Within r²SCAN, the Σ13 (510)[001] symmetric tilt grain boundary in rock-salt MgO (remark: from thin grains and few k-points, so it can be tenths of an eV off) is found to have a highest occupied level relative to the bulk valence band maximum of 0.02 eV and a lowest empty level relative to the bulk conduction band minimum of -1.56 eV.